ordered Mg<sub>0.25</sub>Zn<sub>0.75</sub>O (Cm) by r2SCAN with the gap of HSE06, with independent particles -> film k at 248 nm 0.29, film n at 248 nm 1.91
Br12 Mn1 Tb7 (R-3) by r2SCAN with the gap of HSE06, with independent particles -> film k at 248 nm 0.46, film n at 248 nm 1.96
Cs1 Sn6 Te8 (Immm) by r2SCAN+rVV10, with independent particles -> film k at 248 nm 1.81, film n at 248 nm 1.21
tetragonal spinel copper chromite by r2SCAN+U with the gap of HSE06, with independent particles -> film k at 248 nm 0.21, film n at 248 nm 2.36